## Ca6VO8 [Fm-3m]
r2SCAN+U (on a learned potential's structures, which DFT didn't relax again where its forces were small, with any size correction from that potential's own relaxations) results
remark: here with no correction for the supercell's size
migration barrier for O by vacancies along the easiest path: 1.82 eV

## alpha-Fe2O3 [R-3c], ion: O, by: vacancy, directions: 1
r2SCAN+U (on a learned potential's structures, which DFT didn't relax again where its forces were small, with any size correction from that potential's own relaxations) results
migration barrier for O by vacancies along the easiest path: 1.29 eV